Simulation summary

* Ta2YSi2C (P4/mmm), lattice parameters set to YMo2Si2C values: HISS calculated bandgap 0.00 eV